DFT results

compound, symmetry, system, functional, result
Rh6NbMg5, "Cmmm, No. 65", -, "Meep, on r²SCAN", wire-grid polarisation extinction ratio for 193 nm light 11.5 dB; wire grid polarizer transmission (193 nm) 25 %
La3MnFeS7, P63, -, r²SCAN, incompressibility 60 GPa
Ni2Si(111) surface, "I4/mmm, No. 139", non-spin-polarized, r²SCAN, surface energy σ 1.63 J/m²
CoSrSi, "P4/nmm, No. 129", -, r²SCAN, resistivity × mean free path (ρλ) 20.9 10⁻¹⁶ Ω m²; resistivity–mean free path product along the most favorable axis 18.9 10⁻¹⁶ Ω m²; ρ_0λ along the worst transport axis 22.0 10⁻¹⁶ Ω m²; majority-minus-minority spin polarisation of the current 0.00 %